Calculated properties

1. monoclinic LaTaO4 [P21/c], Ta vacancy: r2SCAN with HSE06 band edges no. of unpaired e⁻ (charge 0) 1, no. of unpaired e⁻ (charge -1) 0.00, no. of unpaired e⁻ (charge -3) 0.00, no. of unpaired e⁻ (charge -5) 0.00